First-principles data

Formula	Symmetry	System	Method	Remark	Result
α-Al2O3	-	interstitial Pt atom, total magnetic moment 0 μB for q = +4 and 1 μB for q = +3	DD-r²SCAN	the same atoms are lower as another defect; an unsure charge correction; such values missed their lab check	emission linewidth at 0 K for electron capture by the +4 charge state 0.92 eV; emission bandwidth at 0 K for hole capture by a center of charge +3 0.84 eV
a-InGaO (In:Ga = 1:2)	-	O atom (bonded to 1 In and 2 Ga; 2.84 Å from the defect) at an O vacancy holding one H (charge +1; as H on metal; the missing O was bonded to 1 In and 2 Ga; nearest metals Ga at 1.7 Å, In at 2.0 Å, Ga at 2.6 Å, Ga at 3.3 Å and In at 3.4 Å)	HSE06 on r²SCAN geometries	such values missed their lab check; a learned potential made the glass	electric quadrupole coupling constant C_Q of the O-17 nucleus 5.58 MHz
the transition state of the gas-phase protolysis Co(CH2CHCH2)(CO)3 + HN(CH3)2 → Co(N(CH3)2)(CO)3 + CH3CHCH2	-	triplet path	ωB97X-D3(BJ)	-	r(Co–C) for the bond being broken 2.70 angstrom; Mayer bond order of the breaking Co–C bond 0.39; r(H–N) for the bond being broken 1.31 angstrom; Mayer bond order of the breaking H–N bond 0.36; distance between the Co and N atoms of the bond being made 2.01 angstrom; Mayer bond index for the forming Co-N bond 0.52
pristine Cu2O(111)	-	Cl atom (bonded to 2 Cu of the surface; one of 2 alike) of reacted Si2Cl6 (split into Cl4Si2 (on Cu and O) and 2 × Cl (on Cu)), θ = 0.81 nm⁻²	PBEsol ΔSCF on r²SCAN+rVV10 geometries	its lab check passed, but had no case like this; another termination may be more stable; the surface is metastable, as it has a lower form; other products may be lower	BE(Cl 2p3/2) relative to E_vac of the surface prior to adsorption (single-line experimental calibration) 203.17 eV
bare Rh(111) slab	-	C atom (bonded to H, 2 C and Pt) of intact adsorbed Pt(MeCp)Me3, θ = 1.01 nm⁻²	PBEsol ΔSCF on r²SCAN+rVV10 geometries	its lab check passed, but had no case like this; partly dissociated, with a bond stretched by over 18%	C 1s core-level binding energy relative to EF (calibrated against one experimental peak) 283.60 eV
zinc-blende InP	F-43m	Sr on In's site, charge -1, no free-carrier scattering, 1e20 defects/cm³	r²SCAN + T-matrix and Boltzmann transport	this method missed its lab check on dopants that give free carriers	lattice thermal conductivity κL at 300 K in the mass-only approximation for defect scattering 54.1 W/(m·K)
antipolar orthorhombic (Pbca) HfO2 with Ca on 6.25% of the cation sites and compensating vacancies on 3.12% of the O sites	-	clamped to the polar phase's (001) plane at 0% biaxial strain, in its own lowest orientation, one quasi-random Hf30Ca2O62 cell	r²SCAN+rVV10	not checked against measurements	calculated energy band gap (counting any defect levels) 4.13 eV
NiSi2	-	open [11-2] step on the (111) surface, fluorite structure, unreconstructed, terraces terminated by a complete Si-Ni-Si trilayer, single-layer step, from vicinal (375) with terrace width 9.5 Å, third most stable edge termination in PBEsol at mid-range chemical potentials, lowest-coordinated atom 4-fold Ni, Si deficit of 1 per period relative to bulk plus terraces	PBEsol	rough, as it depends on the slab's thickness; such dipoles came out smaller than the few measured ones	dipole moment per step-edge period μ_step (positive for a work function decrease) -0.032 D
clean Si(001)-2×1	-	gain peak (mostly the O-H stretch of OH bonded to Si) in the infrared difference spectrum (after less before, reacting groups only, field normal to the surface, 20 cm-1 line width) of the step H2O(g) → OH* + H* (at the two atoms of one dimer (bare Si and bare Si)), 2.4 nm² cell	r²SCAN+rVV10	not checked against measurements; the product may have lower forms	IR intensity increase ΔI per cell, as one line of the same peak height 15 km/mol
an O vacancy with added Se near the interface of amorphous SiO2 on amorphous InGaZnO4	-	0.8 Å into the amorphous InGaZnO4 from interface 1	TASK	one site in one model; shallow levels aren't counted; includes a wider rearrangement of the stack; a more oxidized form may be more stable	stable charge state q at EF = EV (amorphous InGaZnO4) 4 e; q(EF = E_CBM), a-InGaZnO4 0.00 e
a-GaZnO (Ga:Zn = 1:5)	-	O atom (bonded to 3 Zn; 3.63 Å from the defect) at interstitial H (charge -1; as a hydroxyl; nearest metals Zn at 2.4 Å, Zn at 2.5 Å, Zn at 2.6 Å, Zn at 2.6 Å and Zn at 2.8 Å)	r2SCAN	not checked against measurements; a learned potential made the glass; it may ionize in a larger cell; metals trap two of the electrons, and in HSE06 such forms are almost never as stable as charge +1; includes a lasting rearrangement of the glass; without the cell's charged background, about 0.2 eV higher per unit of positive charge; with the core hole its sign may differ	initial-state O 1s core-level shift (CLS) from the mean O binding energy in the defect-free film -0.74 eV; ΔEB(O 1s, initial state) with respect to the same site in the defect-free cell -0.26 eV
Si dangling bond (backed by three O) with added OH near the interface of SiO2 on Si0.75Ge0.25(001) strained to Si	-	3.6 Å from interface 2 on the amorphous SiO2 side	r2SCAN	one site in one model; the site was built around H, so may be tight; a lower structure may be missing; not checked against measurements	ΔE of passivation with O2 and H2 molecular references at EF = E_midgap(Si0.75Ge0.25), negative = exothermic -5.45 eV; defect passivation reaction energy from H2O evolving 1/2 H2, exothermic negative, EF at midgap of Si0.75Ge0.25 -2.97 eV